Calculated properties

Within r2SCAN, monoclinic Hf3CuGa3(1 0 0) surface [C2/m] is found to have a WF of 3.8 eV.
A neutral O vacancy in Ca3BiMn4O12 [Pm] (O-rich) was studied in r2SCAN, where its ΔEf equals 2.8 eV.
tetragonal Ra2ErO3Cl(0 0 1) surface [P4/nmm] was studied in HSE06, with the vacuum from r2SCAN (remark: 4f levels left out), where its HSE06 ionization potential of the most stable surface equals 6.37 eV and its electron affinity (EA) from the HSE06 hybrid functional equals 1.48 eV.
Within RPBE, Heusler Co2FeSn(1 1 0) surface [Fm-3m] (remark: on (110), next to Co and Fe) is found to have a RPBE dissociative adsorption energy of H2 (adjacent fragments) of -0.51 eV.
Within r2SCAN, orthorhombic HfZr2O(0 0 1) surface [Pnna] is found to have a WF of 3.0 eV.
Within r2SCAN, tetragonal Y2GeO2(1 0 0) surface [I4/mmm] is found to have a surface energy σ of 0.7 J m⁻².
monoclinic Ho4Mg3Ni2 [P2/m] was studied in r2SCAN, where its elongation of the equilibrium crystal shape equals 1.16, its flatness of the Wulff polyhedron equals 1.117, its Wulff area ratio A_{hkl}/A_total for the dominant form equals 18 %, its weighted surface energy γ̄ (Wulff shape) equals 1.04 J m⁻², its 5 nm particle formation energy equals -0.073 eV per atom and its degree of sphericity of the equilibrium crystal habit equals 0.93.
A dilute Rh solute in Ta3AlC [Cmcm] was studied in r2SCAN, where its E_sol(Rh) equals -0.37 eV, its solution energy of Rh referenced to its chemical potential at saturation equals 1.94 eV and its Rh-induced volume change per dopant atom equals 0.1 Å^3.
orthorhombic YWB4(2 1 1) surface [Pbam] was studied in the study of adsorption in HSE06+D4 (starting from r2SCAN's structures), where its HSE06+D4 adsorption energy of oxygen equals -2.38 eV, its HSE06+D4 adsorption energy of sulfur equals -3.01 eV and its HSE06-D4 adsorption energy of O relative to that of S equals 0.632 eV.
trigonal Pd2In2Ga(01-11) surface [P-3m1] was studied in r2SCAN, where its adsorption energy of the undissociated H2S molecule with the r²SCAN meta-GGA equals -0.34 eV.
Within an optimally tuned hybrid (PBE-based), monoclinic AgCdInS3 [P2_1] is found to have an optimally tuned short-range exact-exchange fraction of 27.5 % and a quadratic spread of the Wannier function used to tune the functional of 2.12 Å².
monoclinic ZnTiNb2O8(0 1 0) surface [C2/c] (slab: large) was studied in the study of adsorption in HSE06+D4 (starting from r2SCAN's structures), where its energy of adsorption of OH from the D4-corrected HSE06 hybrid functional equals 1.882 eV.